First-principles data

DFT-PBEsol gives Ra₂LaAsO₆ in Fm3̄m a θ_D^el of 379.2 K.

optB88-vdW predicts that CuInSnS₄ in I4̄ has a θ_D^el of 171.2 K.

DFT-r2SCAN predicts that K₂Bi₂O₅ in P1 has a θ_D^el of 204.9 K.

PET-MAD-S 1.6 (machine-learned potential) gives ordered In₀.₄Al₀.₆Sb in Imm2 a θ_D^el of 231.0 K.

PET-OMat-S (machine-learned potential) gives B5P2AsBi2 in C2 a θ_D^el of 504.8 K.

DFT-PBEsol gives KLaSn2O6 in C2/m a θ_D^el of 333.7 K.

MACE-MPA-0 (machine-learned potential) gives LaAg₃AuIn in R3m a θ_D^el of 175.0 K.

DFT-HSE06 gives Nb₂Ru in I4/mmm a θ_D^el of 358.4 K.

PET-OMAD-S (machine-learned potential) predicts that Na₈Se₃O in Pm3̄m has a θ_D^el of 263.3 K.

DFT (LDA) predicts that Ca₂PCl in R3̄m has a θ_D^el of 374.3 K.

SevenNet-l3i5 (machine-learned potential) gives GaAlB2N4 in Cm a θ_D^el of 776.1 K.

DFT-r2SCAN predicts that VB2 in R-3m has a θ_D^el of 1016 K. In experiments on VB2 (P6/mmm), the Debye temperature is 693 K (calorimetric, low temperature, acoustic modes only convention, low-temperature heat capacity).

DFT-PBEsol predicts that MgZrRhIn in F4̄3m has a θ_D^el of 253.9 K.

DFT-PBEsol gives Sr₂TeF₂ in I4/mmm a θ_D^el of 268.5 K.

DFT-r2SCAN gives Mg₂SnTe₃ in Immm a θ_D^el of 248.2 K.

DFT-PBEsol predicts that Cs₂PtF₂Br₂ in Pmm2 has a θ_D^el of 122.6 K.

DFT-PBEsol gives Sn₃Si₁₁ in I4̄m2 a θ_D^el of 428.8 K.

DFT (LDA) gives Al₄NPAs₂ in P4̄2m a θ_D^el of 491.4 K.

DFT-PBEsol gives ZrNbMo₂N₄ in Pmm2 a θ_D^el of 708.8 K.

DFT-PBEsol gives Ba₂Ga₂O₅ in C2/m a θ_D^el of 378.2 K.

MACE-MPA-0 (machine-learned potential) predicts that InGa2BSb4 in Pm has a θ_D^el of 208.5 K.

HISS gives PdAuAgIn in I4̄m2 a θ_D^el of 185.6 K.

HISS predicts that Li2PbGeCl6 in R3 has a θ_D^el of 157.8 K.

BEEF-vdW gives FrKI₂ in R3̄m a θ_D^el of 97.23 K.